According to PBEsol, Ru (hcp) sigma-7 (21-30)[0001] symmetric tilt boundary containing Zr (one solute atom per 0.61 nm²) (remark: the same calculation in r2SCAN missed its lab check) has an energy change on moving the solute from a substitutional site in bulk Ru to the most stable segregation site of -2.24 eV.